Calculated properties

Within HSE06 on r²SCAN geometries, a Ga atom (bonded to 5 O and 1 H; to 6 O without the defect; 2.07 Å from the defect) at an O vacancy holding one H (charge -1; as H on metal; the missing O was bonded to 2 In, 1 Ga and 1 Zn; nearest metals Zn at 1.6 Å, Ga at 2.2 Å, In at 2.4 Å, Ga at 3.1 Å and In at 3.3 Å) in a-InGaZnO$_4$ (remark: such values missed their lab check; a learned potential made the glass; metals trap two of the electrons, and in HSE06 such forms are almost never as stable as charge +1) is found to have a ⁷¹Ga quadrupole coupling constant (C_Q) of 20.2 MHz.